First-principles data

With RPBE//rev-vdW-DF2, we obtain for dissociation of adsorbed HCl into adsorbed Cl and H on Si-terminated PtSi(011) (lattice axes ordered b < a < c) precovered with 7.6 Pt per nm² (surface cell area 1.58 nm²) (remark: not checked against measurements; an adsorbed state may be short-lived; the surface itself rearranges; the layer rearranges into a lower form than its reference; the layer has a lower arrangement that the search missed) a reaction energy (each species adsorbed separately) of -1.61 eV.
Calculations on the reaction B-O + H2S → B-SH + H-O of one molecule with one B-O bond in BPSG oxide with atomic ratios B/Si = 3/14 and P/Si = 2/14 (simulation cell Si₂₈B₆P₄O₇₅) (at a representative 1.35 Å B–O bond, attacked B coordinated by 3 O, leaving O by 1 B and 1 Si, B–O–Si angle 142°) with r2SCAN+rVV10 (remark: this method missed its lab check on reaction energies; the glass is a bond-switching model) yield a reaction energy (from the free gas and the empty glass, negative if favourable) of 0.86 eV.
With r2SCAN+rVV10//rev-vdW-DF2, we obtain for the reaction TiCpCl3* + SiH3* → TiCpCl2* + SiH3Cl* on Si/Ti-terminated C54-TiSi2(131) (axes a < b < c) (remark: this method puts whole depositions too far uphill) a reaction energy (each species adsorbed separately) of -0.32 eV.
With optB88-vdW//rev-vdW-DF2, we obtain for the I-loss step SiCl₂I* → SiCl₂* + I* on the ScSi(010) slab (Sc/Si-terminated, bulk cell edges c < a < b) (remark: not checked against measurements) a reaction energy (each species adsorbed separately) of -1.25 eV.